Simulation summary

r²SCAN+rVV10 gives bilayer NaTaCl6 (remark: this method failed a lab check: normal stiffness) a layer-breathing force constant per unit area (K_z) of 31.4 GPa/nm. r²SCAN+rVV10 predicts that bilayer SnS2 has a layer-breathing force constant per unit area (K_z) of 44.3 GPa/nm, a shear stiffness of 15.6 GPa/nm and a vertical distance between the layers' facing surface atoms of 3.05 Å. r²SCAN+rVV10 gives bilayer GaSe (group 194) a layer-breathing force constant per unit area (K_z) of 43.1 GPa/nm, a shear stiffness of 11.3 GPa/nm and a vertical distance between the layers' facing surface atoms of 3.32 Å. r²SCAN+rVV10 gives bilayer FeOCl (remark: this method failed a lab check: normal stiffness) a layer-breathing force constant per unit area (K_z) of 41.4 GPa/nm.